rhombohedral BeSeTeZn (No. 160) by mBEEF => formation energy -0.63 eV per atom